DFT results

[r2SCAN on HSE06 geometries] quartz (SiO2) (space group P3_221, No. 154), Si vacancy defect (Vac_Si), charge -3, spin 1/2, about C1 symmetry, nucleus: O with 1 Si at 1.57 Å, 2.35 Å from the atom with the most spin (remark: HSE06, which gave the structure, may spread the hole too far): ¹⁷O CQ = -5.06 MHz, Voronoi atomic spin population ρ = 0.304 electrons
[r2SCAN on HSE06 geometries] corundum (Al2O3), H-H pair (H_i–H_i), charge -1, spin 1/2, about C1 symmetry, nucleus: O with 4 Al at 1.86 to 1.99 Å and 1 H at 2.02 Å, 2.02 Å from the atom with the most spin (remark: this charge is never the stable one): ¹⁷O CQ = 2.15 MHz, Voronoi atomic spin population ρ = 0.053 electrons
[PBEsol on HSE06 geometries] InGaZnO4 (space group P2/m), N on O's site next to a vacancy of In, Ga and Zn ordered in rows, charge 0, spin 1, on the In site with 6 O at a mean 2.19 Å and the O site with 1 Ga and 3 In at a mean 2.15 Å, about C1 symmetry, nucleus: O with 2 Ga at 1.87 to 2.19 Å and 2 Zn at 1.95 to 1.97 Å, 3.06 Å from the atom with the most spin (remark: the sign means little, as η is near 1): ¹⁷O CQ = 2.50 MHz
[hybrid DFT (HSE06)] β-Ga2O3, N interstitial defect (N_i), charge 0, spin 1/2, about C1 symmetry, nucleus: O with 1 N at 1.32 Å and 1 Ga at 1.90 Å, 1.32 Å from the atom with the most spin (remark: the sign means little, as η is near 1): ¹⁷O CQ = 11.0 MHz, asymmetry of the EFG tensor = 0.98
[r2SCAN on HSE06 geometries] HfZrO4 (space group Pc), Ge on Hf's site, polar orthorhombic phase, Hf and Zr in alternate (001) planes, charge -1, spin 1/2, about C1 symmetry, nucleus: O with 1 Ge at 1.86 Å, 1 Hf at 2.14 Å and 1 Zr at 2.20 Å, 1.86 Å from the atom with the most spin (remark: this charge is never the stable one): ¹⁷O CQ = -4.28 MHz, Voronoi atomic spin population ρ = 0.099 electrons
[r2SCAN on HSE06 geometries] ferroelectric orthorhombic HfO2, oxygen–hafnium divacancy (Vac_O–Vac_Hf), charge -3, spin 1/2, on the O site with 3 Hf at a mean 2.10 Å, about C1 symmetry, nucleus: O with 4 Hf at 2.12 to 2.24 Å, 2.24 Å from the atom with the most spin (remark: the electron may be partly the host's own): ¹⁷O CQ = -1.43 MHz, Voronoi atomic spin population ρ = 0.013 electrons
[r2SCAN on HSE06 geometries] ZnO, N replacing O (N_O), charge 0, spin 1/2, about Cs symmetry, nucleus: O with 4 Zn at 1.97 to 1.99 Å, 3.21 Å from the atom with the most spin, mean of 4 alike (remark: its structure isn't quite that of the measured centre): ¹⁷O CQ = 0.20 MHz, Voronoi atomic spin population ρ = 0.018 electrons
[r2SCAN on HSE06 geometries] α-quartz GeO2 (space group P3_121, No. 152), N replacing O (N_O), charge 0, spin 1/2, about C1 symmetry, nucleus: O with 2 Ge at 1.74 to 1.75 Å, 2.84 Å from the atom with the most spin: ¹⁷O CQ = -7.17 MHz, Voronoi atomic spin population ρ = 0.013 electrons
[DD-PBE0 on HSE06 geometries] monoclinic ZrO2, As replacing O (As_O), charge +2, spin 1/2, on the O site with 3 Zr at a mean 2.09 Å, about C1 symmetry, nucleus: O with 3 Zr at 2.10 to 2.23 Å and 1 As at 2.28 Å, 2.28 Å from the atom with the most spin (remark: this charge is never the stable one; the sign means little, as η is near 1): ¹⁷O CQ = 2.05 MHz
[r2SCAN on HSE06 geometries] MgO, C replacing O (C_O), charge -1, spin 1/2, about D3d symmetry, nucleus: O with 6 Mg at 2.04 to 2.14 Å, 3.07 Å from the atom with the most spin, mean of 6 alike: ¹⁷O CQ = 0.88 MHz, Voronoi atomic spin population ρ = -0.002 electrons
[r2SCAN on HSE06 geometries] anatase TiO2 (space group I41/amd), vacancy of O next to a vacancy of Ti, charge -1, spin 1/2, about Cs symmetry, nucleus: O with 3 Ti at 1.93 to 2.00 Å, 2.66 Å from the atom with the most spin, mean of 2 alike (remark: this charge is never the stable one): ¹⁷O CQ = -1.06 MHz, Voronoi atomic spin population ρ = 0.052 electrons
[DD-PBE0 on HSE06 geometries] HfSiO4 (space group I4_1/amd, No. 141), N replacing O (N_O), charge 0, spin 1/2, about Cs symmetry, nucleus: O with 1 Si at 1.63 Å and 2 Hf at 2.11 to 2.28 Å, 2.82 Å from the atom with the most spin, mean of 2 alike (remark: the sign means little, as η is near 1): ¹⁷O CQ = 2.75 MHz